r2SCAN+rVV10 predicts that a surface Ti atom (bonded to 5 N, and to O of the adsorbate; 0.2 Å above the adsorbate-free surface's top heavy atom) beside intact adsorbed HCHO on pristine TiN (100) facet (surface coverage 0.86 nm⁻²) has a Ti-N bond length (min) of 2.13 angstrom, a largest bond length d(Ti–N) of 2.30 angstrom and a bond length between surface Ti and adsorbate O of 1.82 angstrom.